Computed values

* tetragonal ordered Rb₀.₅K₀.₅CdAs (P4mm), Sr-for-Rb substitution (SrRb), 1 out of 4: r²SCAN cell length a 4.649 angstrom, c 7.953 angstrom, average nearest-neighbor distance at the 9-coordinate dopant site 3.422 angstrom, ΔV/V (per-atom volumes) -0.480 %
* orthorhombic Cd₂HgSSe₂ (Cmc2₁): Stillinger-Weber (force field) mean atomic volume 26.8 Å³ per atom